Computed values

- MgMnCl4 (space group Fdd2), element: Mn: r2SCAN+U+V mean Hubbard parameter U from r2SCAN linear-response calculations 4.49 eV, average intersite interaction V with the ligands from r2SCAN linear-response theory 0.08 eV
- beta-MnO2 (space group P42/mnm), element: Mn: r2SCAN+U+V mean Hubbard parameter U from r2SCAN linear-response calculations 7.43 eV, average intersite interaction V with the ligands from r2SCAN linear-response theory 1.43 eV
- CrF2 (space group P2_1/c), element: Cr: r2SCAN+U+V mean Hubbard parameter U from r2SCAN linear-response calculations 5.83 eV, average intersite interaction V with the ligands from r2SCAN linear-response theory 1.39 eV
- Li2MnN2 (space group I-4), element: Mn: r2SCAN+U+V mean Hubbard parameter U from r2SCAN linear-response calculations 6.61 eV, average intersite interaction V with the ligands from r2SCAN linear-response theory 1.14 eV
- Mn2CrCl6 (space group Pnnm), element: Cr: r2SCAN+U+V mean Hubbard parameter U from r2SCAN linear-response calculations 5.54 eV, average intersite interaction V with the ligands from r2SCAN linear-response theory 0.33 eV
- NiF3 (space group R-3), element: Ni: r2SCAN+U+V mean Hubbard parameter U from r2SCAN linear-response calculations 9.05 eV, average intersite interaction V with the ligands from r2SCAN linear-response theory 1.46 eV
- Rb3Fe2Br2Cl7 (space group C2/m), element: Fe: r2SCAN+U+V mean Hubbard parameter U from r2SCAN linear-response calculations 4.00 eV, average intersite interaction V with the ligands from r2SCAN linear-response theory 0.04 eV
- elpasolite-type K2LiFeF6, element: Fe: r2SCAN+U+V mean Hubbard parameter U from r2SCAN linear-response calculations 3.72 eV, average intersite interaction V with the ligands from r2SCAN linear-response theory 1.61 eV
- LuVO3 perovskite, element: V: r2SCAN+U+V mean Hubbard parameter U from r2SCAN linear-response calculations 5.59 eV, average intersite interaction V with the ligands from r2SCAN linear-response theory 0.85 eV
- Cs2InCrCl6 (space group Fm-3m), element: Cr: r2SCAN+U+V mean Hubbard parameter U from r2SCAN linear-response calculations 5.99 eV, average intersite interaction V with the ligands from r2SCAN linear-response theory 0.72 eV
- Mn2CrI6 (space group Pnnm), element: Cr: r2SCAN+U+V mean Hubbard parameter U from r2SCAN linear-response calculations 5.17 eV, average intersite interaction V with the ligands from r2SCAN linear-response theory 0.07 eV
- CrSbSe3 (space group Pnma), element: Cr: r2SCAN+U+V mean Hubbard parameter U from r2SCAN linear-response calculations 5.99 eV, average intersite interaction V with the ligands from r2SCAN linear-response theory 0.48 eV
- Cs2Co3S4 (space group Ibam), element: Co: r2SCAN+U+V mean Hubbard parameter U from r2SCAN linear-response calculations 5.54 eV, average intersite interaction V with the ligands from r2SCAN linear-response theory 0.25 eV
- NaTiCl3 (space group Fddd), element: Ti: r2SCAN+U+V mean Hubbard parameter U from r2SCAN linear-response calculations 4.49 eV, average intersite interaction V with the ligands from r2SCAN linear-response theory 0.22 eV
- beta-FeSO4, element: Fe: r2SCAN+U+V mean Hubbard parameter U from r2SCAN linear-response calculations 7.18 eV, average intersite interaction V with the ligands from r2SCAN linear-response theory 1.16 eV
- KLiCoS2 (space group P21/c), element: Co: r2SCAN+U+V mean Hubbard parameter U from r2SCAN linear-response calculations 5.50 eV, average intersite interaction V with the ligands from r2SCAN linear-response theory 0.26 eV
- Cs2KNiF6 (space group I4/mmm), element: Ni: r2SCAN+U+V mean Hubbard parameter U from r2SCAN linear-response calculations 6.78 eV, average intersite interaction V with the ligands from r2SCAN linear-response theory 1.94 eV
- CrF4 (space group I4_1md), element: Cr: r2SCAN+U+V mean Hubbard parameter U from r2SCAN linear-response calculations 5.44 eV, average intersite interaction V with the ligands from r2SCAN linear-response theory 0.93 eV
- Fe2(SO4)3 (space group R-3), element: Fe: r2SCAN+U+V mean Hubbard parameter U from r2SCAN linear-response calculations 6.34 eV, average intersite interaction V with the ligands from r2SCAN linear-response theory 1.54 eV
- Al2Cr2S5 (space group P1), element: Cr: r2SCAN+U+V mean Hubbard parameter U from r2SCAN linear-response calculations 6.32 eV, average intersite interaction V with the ligands from r2SCAN linear-response theory 0.57 eV
- K3FeBrF5 (space group P4/m), element: Fe: r2SCAN+U+V mean Hubbard parameter U from r2SCAN linear-response calculations 3.98 eV, average intersite interaction V with the ligands from r2SCAN linear-response theory 0.75 eV
- elpasolite Cs2KFeF6, element: Fe: r2SCAN+U+V mean Hubbard parameter U from r2SCAN linear-response calculations 4.05 eV, average intersite interaction V with the ligands from r2SCAN linear-response theory 1.86 eV
- Li2MnOSe (space group I4/mmm), element: Mn: r2SCAN+U+V mean Hubbard parameter U from r2SCAN linear-response calculations 5.16 eV, average intersite interaction V with the ligands from r2SCAN linear-response theory 0.28 eV
- TlCoCl3 (space group Pnma), element: Co: r2SCAN+U+V mean Hubbard parameter U from r2SCAN linear-response calculations 6.13 eV, average intersite interaction V with the ligands from r2SCAN linear-response theory 0.31 eV